Calculated properties

| Formula | Symmetry | System | Theory | Remark | Result |
|---|---|---|---|---|---|
| a-SiO2 with a surface OH coverage of 4.1 per nm² | - | reaction O-[C4H12NSi]* + Hf(MeCp)2Me2 → O-Hf(MeCp)2Me* + [C4H12NSi]Me (Hf(MeCp)2Me2 = dimethylbis(methylcyclopentadienyl)hafnium) at a full inhibitor layer of bis(dimethylamino)dimethylsilane (bound by SiMe2(NMe2)2 + H* → SiC4H12N* + C2H7N; 2.1 per nm²), less one molecule per cell,, 1.45 nm² surface unit cell, gas-phase pressure of 10 Pa | transition-state theory on optB88-vdW//r2SCAN+rVV10 | not checked against measurements; a higher saddle may lie on the way; from a constrained structure, not a true saddle; one patch of a glass that a learned potential made; the reference layer relaxed to a lower form; the slab has a lower form; the true top may be higher; with estimated vibrations | common logarithm of the net per-site reaction rate in s⁻¹ at 150 °C, competition from other reactions ignored -23.6; common logarithm of the net per-site reaction rate in s⁻¹ at 250 °C, competition from other reactions ignored -19.6; common logarithm of the net per-site reaction rate in s⁻¹ at 350 °C, competition from other reactions ignored -16.8 |
| otherwise H-covered Ge(110) | - | band of the Ge-H stretch of GeH bonded to three Ge (3 modes per cell) at the reacting site after the step Si2H6(g) → Si2H5* + H* (at two bonded surface atoms (bare Ge and bare Ge)), 1.4 nm² cell | rev-vdW-DF2 | the product may have lower forms | mean bond distance of the stretching bonds 1.558 Å |
| BeO | P63mc | γ-line for a rigid shift of 1/3[-12-10] on the (10-10) plane, interlayer distance across the slip plane: 1.55 Å | LDA on r2SCAN geometries | not checked against measurements | unstable SFE with both in-plane and out-of-plane relaxation 2642 mJ/m² |
| initially bare RuAl(110), after adsorbing 16.0 N per nm² | - | 1.00 nm² cell | r2SCAN+rVV10 | a rebuilt layer, which a real surface needn't reach; r2SCAN+rVV10's magnetism here may be an artefact | average Bader atomic charge before the modification, for lifted surface Al bonded to 3 of the added N 1.72 e; mean Bader charge on the modified surface, lifted Al bonded to 3 added N 2.43 e; mean interatomic distance r(Al–Ru) in the unmodified structure for back bonds that remain intact when surface Al binds 3 added N and is lifted 2.578 Å; average post-modification Al–Ru bond distance over the unbroken backbonds of lifted surface Al coordinated to 3 added N 2.637 Å |